Within r²SCAN, Co3Au (space group P-3) is found to have a heat of formation of 0.05 eV atom⁻¹.